crystal	space group	system	functional	result
NbNi4As2	P42/mnm	-	r²SCAN	ΔEf -0.3 eV per atom
Os₆Y₂Ca₂KSi₆	I4/mmm	(001) surface	r²SCAN	work function Φ 2.1 eV
In₈V₇O₃₂N	Cmm2	-	r²SCAN	net spin moment 0.0 Bohr magnetons per atom
NbUC₂	R3̄m	-	r²SCAN	incompressibility 217 GPa
GdK₃I₆	C2	-	HSE	calculated E_gap 4.3 eV
Ta₂Hf₄KSb₃S₁₈	C2/m	-	r²SCAN	elastic shear modulus 12 GPa; modulus of elasticity 29 GPa
Al₂ZnNi	Fm3̄m	(311) surface, spin-restricted	r²SCAN	work function Φ 4.4 eV
Bi₅Lu₃O₁₂	P2₁2₁2₁	-	r2SCAN+U	D_calc 9.25 g cm⁻³; formation energy with respect to competing phases 45 meV per atom
TaAg₃Te₂Se₂	F4̄3m	-	r2SCAN+rVV10	incompressibility 23 GPa
beta-Mg₂SiO₄	-	N_O	r2SCAN, against HSE06's band edges	donor ionization energy ΔED from the conduction band edge 5.28 eV; energy of the defect's acceptor level (E_VBM = 0) 3.00 eV; depth of the deepest nitrogen defect level 3.00 eV
ZnZrGe	Pnma	(012) surface	r²SCAN	surface energy σ 1.4 J m⁻²
InZr₂	P6₃/mmc	-	r²SCAN	calculated E_gap 0.0 eV
Be₂Li₆O₅	P1̄	-	G0W0@r2SCAN	minimum direct gap from r²SCAN-based G₀W₀ 8.43 eV; energy of the minimum direct gap above Eg in r²SCAN-based G₀W₀ 0.05 eV
In₂MnI₄	I4̄2m	(110) surface	r2SCAN+U+rVV10	surface energy σ 0.1 J m⁻²
CoBa₂Si	R3m	-	r²SCAN	cell volume per atom 36 Å3/atom
ZrHfO₄	I4̄m2	-	r²SCAN	ΔEf -3.7 eV per atom